Computed values

Measurements on unstrained Mn3B4 (orthorhombic, Immm) find an ordered moment of 0.44 μB (for Mn, 4.2 K, Mn II site). We ran GGA-PBEsol on Mn3B4 [No. 71] (-1% biaxial strain in the (010) plane) and found that its density of states within about 0.2 eV of the Fermi level is 0.618 states/eV per atom, its spin polarisation near the Fermi level is 17.40 %, its largest spin moment on one atom is 1.573 μB, its energy relative to the unstrained cell is 2.657 meV/atom and its mean in-plane stress, positive in tension is -5.621 GPa.
We ran HSE on Re5Fe3 [No. 65] and found that its density of states within about 0.2 eV of the Fermi level is 0.565 states/eV per atom.
When Sc5Sb4Se [No. 87] is calculated with HSEsol, the density of states within about 0.2 eV of the Fermi level is 0.204 states/eV per atom.
When La4WAs2Te [No. 10] is calculated with HSE12 (remark: doubtful: the run may have ended in a false, metastable or unconverged electronic or spin state), the density of states within about 0.2 eV of the Fermi level is 0.207 states/eV per atom.